Ti3CO2 (010) (Fddd) by RPBE (remark: on (010), next to Ti) → dissociation barrier of adsorbed N2 (RPBE) 0.52 eV, RPBE dissociative adsorption energy of N2 (adjacent fragments) -1.39 eV
MnFeSi2 (100) (P2_1) by RPBE (remark: on (100), next to Fe, Mn and Si) → dissociation barrier of adsorbed N2 (RPBE) 2.48 eV, DFT-RPBE N2 dissociation barrier starting from the gas-phase molecule 1.88 eV, RPBE dissociative adsorption energy of N2 (adjacent fragments) 0.61 eV, transition-state energy E_TS for dissociative adsorption of N2 with the RPBE functional 1.877 eV
Zr2InC MAX phase (0001) by RPBE (remark: on the Zr side of (0001), next to Zr) → dissociation barrier of adsorbed N2 (RPBE) 0.98 eV, RPBE dissociative adsorption energy of N2 (adjacent fragments) -1.90 eV, transition-state energy E_TS for dissociative adsorption of N2 with the RPBE functional -1.109 eV
DyRu2B (101) (Pnma) by RPBE (remark: on (101), next to Dy and Ru) → dissociation barrier of adsorbed N2 (RPBE) 2.02 eV, DFT-RPBE N2 dissociation barrier starting from the gas-phase molecule 0.34 eV, RPBE dissociative adsorption energy of N2 (adjacent fragments) -0.54 eV, transition-state energy E_TS for dissociative adsorption of N2 with the RPBE functional 0.344 eV
TaRe2B (010) (Cmcm) by RPBE (remark: on (010), next to Re and Ta) → dissociation barrier of adsorbed N2 (RPBE) 0.32 eV, RPBE dissociative adsorption energy of N2 (adjacent fragments) -2.42 eV
LaCu2Ge2 (103) (I4/mmm) by RPBE (remark: on (103), next to Ge and La) → dissociation barrier of adsorbed N2 (RPBE) 2.68 eV, DFT-RPBE N2 dissociation barrier starting from the gas-phase molecule 2.55 eV, transition-state energy E_TS for dissociative adsorption of N2 with the RPBE functional 2.553 eV
Hf3O (R-3c), (11-23) surface by RPBE (remark: on (11−23), next to Hf) → dissociation barrier of adsorbed N2 (RPBE) 0.37 eV
Pr3Ni4Ga4 (211) (I-43m) by RPBE (remark: on the Pr side of (211), next to Ga and Pr) → dissociation barrier of adsorbed N2 (RPBE) 1.25 eV, DFT-RPBE N2 dissociation barrier starting from the gas-phase molecule 0.63 eV, RPBE dissociative adsorption energy of N2 (adjacent fragments) -1.04 eV, transition-state energy E_TS for dissociative adsorption of N2 with the RPBE functional 0.633 eV